Calculated properties

Task: estimate the PBEsol + non-self-consistent spin-orbit coupling on rescaled r2SCAN geometries result for Pd2Al3 (space group P-3m1, no. 164) (remark: not checked against measurements).
Answer: bulk ballistic conductance per area at 300 K (along [11-20]) 0.555 ×10¹⁵ S/m²